DFT results

crystal, system, method, remark, "defect-induced Hf 4f core-level binding energy shift (initial-state approximation, single atom at 3.3 Å from the defect centre, higher-valued of 2 groups there) [eV]", "initial-state contribution to the defect-induced O 1s binding-energy shift ΔEB, averaged over 2 atoms at a distance of 3.3 Å from the defect center [eV]", "defect-induced Hf 4f BE shift in the initial-state approximation (one atom, 3.4 Å from the defect center) [eV]"
amorphous HfO2/amorphous SiO2 heterostructure, "interstitial O (charge +2; 5.4 Å into the amorphous HfO2 from the interface; nearest its centre are O at 0.0 Å, O at 1.4 Å and O at 1.4 Å) in a stack", PBEsol on HSE06 geometries, atoms' shifts narrowly missed their lab check; one small model of the interface; includes a wider rearrangement of the stack, 0.22, 0.06, 0.46